DFT results

- fcc nickel, carbon interstitial (C_i), in the most stable geometry along its diffusion pathway: RPBE m_loc (solute) 0.0 μ_B, difference in total spin moment between the defective and perfect supercells, M(defect) − M(perfect) -3.1 μ_B